Calculated properties

Calculations on an O atom (bonded to 2 In, 1 Ga and 1 Zn; 3.41 Å from the defect) at an O vacancy (charge 0; the missing O was bonded to 1 In, 1 Ga and 2 Zn; nearest metals In at 1.5 Å, Ga at 1.8 Å, Zn at 1.8 Å, Zn at 2.8 Å and Ga at 3.7 Å) in amorphous multicomponent oxide with In, Ga and Zn cations in a mole ratio of 2:1:1 with r²SCAN (remark: such values missed their lab check; a learned potential made the glass) yield a quadrupole coupling C_Q of ¹⁷O of -2.67 MHz and a field-gradient asymmetry η of 0.81.

Calculations on an O atom (bonded to 2 Ga and 1 Zn; 3.17 Å from the defect) at an O vacancy (charge +2; the missing O was bonded to 1 In, 1 Ga and 2 Zn; nearest metals Ga at 2.4 Å, In at 2.5 Å, Zn at 2.5 Å, Zn at 2.8 Å and Ga at 3.2 Å) in low-density non-crystalline InGaZnO4 (mass density 5.53 g/cm³) with r²SCAN (remark: such values missed their lab check; a learned potential made the glass) yield a quadrupole coupling C_Q of ¹⁷O of 5.18 MHz and a field-gradient asymmetry η of 0.36.